Simulation summary

WPd3Pt4 (I4/mmm) | r2SCAN | bulk resistivity times mean free path along the axis where the product is largest: 15.1 ×10⁻¹⁶ Ω m²
PdSeS (P3m1) | r2SCAN+rVV10 | bulk resistivity times mean free path along the axis where the product is largest: 21.0 ×10⁻¹⁶ Ω m²
Ag6RhF12 (R-3) | r2SCAN | bulk resistivity times mean free path along the axis where the product is largest: 183 ×10⁻¹⁶ Ω m² | current spin polarization: -100 %
Ti3Fe4Al (P4/mmm) | r2SCAN | bulk resistivity times mean free path along the axis where the product is largest: 26.4 ×10⁻¹⁶ Ω m²